Calculations on Ti2ScPbBa2O9 [P-3m1, #164] with mBEEF yield a DOS within ~0.4 eV of EF of 0.563 states/eV per atom.

Calculations on VNbS2Se2 [P-3m1, #164] (FM spin arrangement) with PBEsol yield a DOS within ~0.4 eV of EF of 0.597 states/eV per atom, a degree of spin polarisation around EF of 13.93 % and a maximum spin magnetic moment on a single atom of 1.064 μ_B.

Calculations on VRe3Te8 (vanadium rhenium telluride) [R-3m, #166] with r2SCAN-L yield a DOS within ~0.4 eV of EF of 0.772 states/eV per atom.

With rev-vdW-DF2, we obtain for ZrMo3S5Te3 [P3m1] a DOS within ~0.4 eV of EF of 0.297 states/eV per atom, a degree of spin polarisation around EF of 5.27 % and a maximum spin magnetic moment on a single atom of 0.144 μ_B.